r2SCAN predicts that a neutral Al vacancy in CuAu-ordered GaAlAs2 (P-4m2) has a M_tot(with vacancy) − M_tot(pristine) of 2.72 Bohr magnetons.

r²SCAN+rVV10 gives a neutral Te vacancy in CsAg3Te2 (C2/m) a M_tot(with vacancy) − M_tot(pristine) of 0.00 Bohr magnetons.

r2SCAN gives a neutral S vacancy in Cu3GaS4 (I-42m) a M_tot(with vacancy) − M_tot(pristine) of 0.00 Bohr magnetons.

r2SCAN gives a neutral zinc vacancy in Ir3Zn5 (Cmmm, no. 65) a M_tot(with vacancy) − M_tot(pristine) of 0.00 Bohr magnetons.

r2SCAN gives a neutral nitrogen vacancy in Zr3Zn3N (Fd-3m, no. 227) a M_tot(with vacancy) − M_tot(pristine) of 0.00 Bohr magnetons.

r2SCAN predicts that a neutral oxygen vacancy in ilmenite-type magnesium metagermanate has a M_tot(with vacancy) − M_tot(pristine) of 0.00 Bohr magnetons.

r2SCAN predicts that a neutral aluminum vacancy in V3AlC2 (P63/mmc, no. 194) has a M_tot(with vacancy) − M_tot(pristine) of 0.00 Bohr magnetons.

r2SCAN gives a neutral nickel vacancy in NdNi2In (Pmma, no. 51) (remark: 4f moments left out) a M_tot(with vacancy) − M_tot(pristine) of 0.00 Bohr magnetons.

r2SCAN predicts that a neutral silver vacancy in SrAgGe2 (Pnma, no. 62) has a M_tot(with vacancy) − M_tot(pristine) of 0.00 Bohr magnetons.

r²SCAN+rVV10 gives a neutral In vacancy in CuAu-ordered InAlAs2 (P-4m2) a M_tot(with vacancy) − M_tot(pristine) of 2.59 Bohr magnetons.

HSE06 predicts that a neutral sulfur vacancy in wurtzite-stannite Ag2HgGeS4 has a M_tot(with vacancy) − M_tot(pristine) of 0.00 Bohr magnetons.

r2SCAN predicts that a neutral C vacancy in ScTaC2 (R-3m) has a M_tot(with vacancy) − M_tot(pristine) of 0.00 Bohr magnetons.

HSE06 gives a neutral oxygen vacancy in 2H-copper(I) aluminate (P63/mmc, no. 194) a M_tot(with vacancy) − M_tot(pristine) of 0.00 Bohr magnetons.

r2SCAN gives a neutral O vacancy in Na3CuO2 (Ibam) a M_tot(with vacancy) − M_tot(pristine) of 0.00 Bohr magnetons.

r2SCAN predicts that a neutral zinc vacancy in Zn2In2O5 (R3m, no. 160) has a M_tot(with vacancy) − M_tot(pristine) of 0.00 Bohr magnetons.

r2SCAN predicts that a neutral Ga vacancy in BaAuGa (P63/mmc) has a M_tot(with vacancy) − M_tot(pristine) of 0.58 Bohr magnetons.